DFT results

Ba₂MgCd₃Ge₄ (space group C222), -0.5% isotropic strain within the (001) plane
functional: PBEsol
lowest optical phonon frequency at Γ (imaginary shown as negative): 32.12 cm⁻¹

Ti₂CuAg₃ (space group P6̄m2), +0.75% isotropic strain within the (112̄0) plane
functional: EAM (force field)
lowest optical phonon frequency at Γ (imaginary shown as negative): -40.44 cm⁻¹

HgRhF₆ (space group R3̄)
functional: SevenNet-l3i5 (machine-learned potential)
lowest optical phonon frequency at Γ (imaginary shown as negative): 94.25 cm⁻¹

CaCo₂SiGe (space group I4mm)
functional: HSE06
lowest optical phonon frequency at Γ (imaginary shown as negative): 200.2 cm⁻¹

RhCuAl₄ (space group P4/mcc)
functional: r2SCAN
lowest optical phonon frequency at Γ (imaginary shown as negative): 90.86 cm⁻¹

MoVB₄ (space group P6/mmm)
functional: PBEsol
lowest optical phonon frequency at Γ (imaginary shown as negative): 105.5 cm⁻¹
e-ph resistivity at 300 K (I ∥ ab): 24.28 μΩ-cm
c-axis electron-phonon resistivity at 300 K: 20.21 μΩ-cm
electron-phonon mass enhancement parameter λ: 0.977
electron mean free path λ (300 K): 3.284 nm

cadmium indium selenide (CdIn₂Se₄) (space group I4/m)
functional: r2SCAN
lowest optical phonon frequency at Γ (imaginary shown as negative): 56.16 cm⁻¹

CsYHgF6 (space group P312), -1% uniaxial strain along [0001]
functional: PBEsol
lowest optical phonon frequency at Γ (imaginary shown as negative): 50.28 cm⁻¹
ε∞ (isotropic average): 2.216
direction-averaged n(0): 1.489
birefringence Δn (ne − no): -0.086

Pt₃Rh (space group Pm3̄m)
functional: HSE12
lowest optical phonon frequency at Γ (imaginary shown as negative): 131.9 cm⁻¹

NaGaSTe (space group Cc), in the unit cell of AgGaSTe
functional: r2SCAN
lowest optical phonon frequency at Γ (imaginary shown as negative): 32.57 cm⁻¹

SnGe2Si5 (space group Pmm2), -1.2% biaxial strain in the (100) plane
functional: PET-OMat-S (machine-learned potential)
lowest optical phonon frequency at Γ (imaginary shown as negative): 68.00 cm⁻¹

BaNiZnF₆ (space group P312)
functional: PBEsol+U
lowest optical phonon frequency at Γ (imaginary shown as negative): 62.47 cm⁻¹

ordered Ba₀.₇₅Ca₀.₂₅Te (space group Cmmm)
functional: optB88-vdW
lowest optical phonon frequency at Γ (imaginary shown as negative): 40.97 cm⁻¹

WOBr3 (space group C2/m), +2% uniaxial strain along [100]
functional: r2SCAN+rVV10
lowest optical phonon frequency at Γ (imaginary shown as negative): 32.24 cm⁻¹

ZrSc₇Sn₄ (space group I4̄2m)
functional: PBEsol
lowest optical phonon frequency at Γ (imaginary shown as negative): 80.79 cm⁻¹

Ti₄MoWAl₆ (space group C2/m)
functional: PBEsol
lowest optical phonon frequency at Γ (imaginary shown as negative): 120.9 cm⁻¹